DFT results

amorphous In-Ga-O with In:Ga = 2:1, In atom (neighbours O at 2.11, 2.12, 2.14 and 2.36 Å; H at 1.78 Å; nearest metal Ga at 3.04 Å; 1.78 Å from the defect) at interstitial H (charge -1; as H on metal; nearest metals In at 1.8 Å, In at 2.0 Å, Ga at 2.4 Å, Ga at 3.3 Å and Ga at 3.6 Å) by DFT-r2SCAN (remark: such values missed their lab check, which had only other elements; a learned potential made the glass; usually not the lowest form at this charge) -> ¹¹⁵In C_Q -212 MHz, asymmetry parameter η of the electric field gradient tensor 0.63